SrPtAs, (11-20) film, about 11 Å thick (on the ordered crystal's own axes), with Ba for the outermost Sr / r²SCAN / calculated energy band gap 0.0 eV
Sr2CdO3 (strontium cadmium oxide) (space group Immm, No. 71), (001) facet, thickness t = 10.4 Å / sX-LDA / calculated energy band gap 2.1 eV
Ca4HfNb3N8 (space group R-3m), neutral N vacancy (next to 3 Ca and 3 Nb), 32-atom cell, from the pure elements / optB88-vdW (remark: doubtful: it includes the strain energy of another functional's geometry) / E_f 3.4 eV
YMn2Si2 (yttrium manganese silicide) (space group I4/mmm, No. 139), Cr-on-Mn substitution (Cr_Mn), 1 of 10 replaced / r²SCAN / average DOS within approximately ±0.4 eV of the Fermi level 0.554 states/eV per atom / spin polarization P close to the Fermi level -25.50 % / total magnetization of the cell 22.91 Bohr magnetons / maximum atom-resolved spin moment 2.591 Bohr magnetons
C54-TiSi2(110) surface, thickness t = 4.1 Å / PBEsol / specific surface energy 2.2 J/m2
Pd7GaAs2 (palladium gallium arsenide) (space group I4/mmm, No. 139) / MS1 / average DOS within approximately ±0.4 eV of the Fermi level 0.339 states/eV per atom
ScSi2 (scandium silicide) (space group C2/c, No. 15) / PBEsol / average DOS within approximately ±0.4 eV of the Fermi level 0.395 states/eV per atom
InAlS3 (indium aluminum sulfide), Se-on-S substitution (Se_S) (site 1 of 3) in a sheet, 1 of 24 replaced / SCAN / ionization energy 7.1 eV
Ba3Au2Zn2P4 (barium gold zinc phosphide) (space group P-3m1, No. 164), neutral Au monovacancy (V_Au), cell size N_atoms = 33 / r2SCAN+SOC / average DOS within approximately ±0.4 eV of the Fermi level 0.095 states/eV per atom
B4As3P (space group P-43m, No. 215) / WC / average volume per atom 13 A^3/atom
ScZr3Zn8 (space group P3m1), neutral Zn-on-Zr antisite (next to 3 Sc, 12 Zn and 1 Zr), 36-atom cell, from the pure elements / SG4 (remark: doubtful: it includes the strain energy of another functional's geometry) / E_f 0.3 eV
MgSO4 (space group Pmn21), neutral O vacancy (site 3 of 3), 24-atom cell, from the pure elements / r²SCAN / E_f 3.6 eV
Fe3As (iron arsenide) (space group P63/mmc, No. 194) / PBEsol / cell parameter a 5.008 Å / lattice parameter c 4.213 Å / crystallographic density Dx 8.801 g/cm³ / mean nearest-neighbor separation 2.490 Å / minimum nearest-neighbour distance 2.486 Å
NbWAl6 (space group C2/m), neutral C interstitial, 24-atom cell / PBEsol / average DOS within approximately ±0.4 eV of the Fermi level 0.379 states/eV per atom
delafossite AgAlO2 (space group R-3m, No. 166), Cr-on-Ag substitution (Cr_Ag), with 14.3% chromium / PBEsol / total magnetization of the cell 5 Bohr magnetons / maximum atom-resolved spin moment 3.323 Bohr magnetons
CaMn2NP(100) surface (space group Cmcm, No. 63), thickness t = 7.1 Å / PBEsol / work function φ 3.8 eV